Computed values

Within r²SCAN+D3(BJ), TiZrSe4 (P-3m1) is found to have an energy of formation of -1.4 eV/atom.
Within r2SCAN meta-GGA, calcium tungsten oxide (P2/c, monoclinic) (biaxially strained by +1.6% in the (100) plane, cell otherwise fixed) is found to have an energy relative to the unstrained cell of 4.703 meV/atom and a mean in-plane stress, positive in tension of 3.567 GPa.
ZnIn2SnN4 (Pmm2, orthorhombic) was studied in DFT (PBEsol), where its elastic Debye temperature equals 393.0 K.
Within r2SCAN meta-GGA, SrGa2P2 (P63/mmc) is found to have a volume of 22 Å³/atom.